{"formula": "Zn4SeS3", "sg": "P-43m", "case": "interstitial K, an ordered alloy", "xc": "DFT (r2SCAN)", "remark": "this charge state isn't settled", "Bader charge of the K atom (defect charge -1) [e]": 0.71}